Calculated properties

Crystal	Case	Method	Remark	E_TS − E_IS without zero-point energy [eV]
outward hopping of O atoms at the stepped (211) facet of Rh	1.4 × 10¹⁴ O atoms/cm², migration from the most favorable site 2.15–4.3 Å deep to the most favorable one no deeper than 2.15 Å	RPBE on rescaled rev-vdW-DF2 geometries	not checked against measurements; not the effective barrier, as the route passes a lower minimum that would trap the atom	1.14